LaTiTaO6 [Pna21], -0.75% biaxial strain in the (001) plane | PBE | a-axis lattice constant 11.02 Å | cell length b 5.434 Å | c 7.636 Å | mass density 6.738 g/cm3 | average distance from each atom to its closest neighbor 1.982 Å | minimum distance from O to its nearest neighbors 1.862 Å